First-principles data

| formula | symmetry | method | result |
|---|---|---|---|
| Au3AgCu | C2/m | r2SCAN meta-GGA | density of states at the Fermi level with spin-orbit coupling 0.29 per eV per atom |
| Pb5P3O12F | P6_3/m | HSE06 hybrid DFT | computed E_g (direct) 5.23 eV; computed energy gap including spin-orbit interaction 4.57 eV; computed SOC-corrected minimum direct gap 4.73 eV |